ferroelectric lithium niobate (R3c, No. 161) / PBEsol / Voigt–Reuss–Hill shear modulus: 67.10 GPa / Hill Young's modulus E_H: 168.8 GPa / C11: 202.2 GPa / C12: 61.04 GPa / C13: 71.59 GPa / C33: 237.3 GPa [measured: shear modulus = 68 GPa, Young's modulus = 170 GPa, C11 = 203 GPa (single crystal, constant field), C12 = 53 GPa (single crystal), C13 = 75 GPa (single crystal), C33 = 245 GPa (trigonal, single crystal, 298 K)]
Sn3TeSe3 (P21/m, No. 11) / rev-vdW-DF2 / DOS near E_F (about ±0.4 eV): 0.387 states/eV per atom
RaPo3 (P4/mbm, No. 127) / r2SCAN / volume: 40.3 Å³/atom
Ba3Pd7In2(1 0 0) (C2/m, No. 12), 9.4 Å slab / r2SCAN-L / E_vac − E_F: 3.18 eV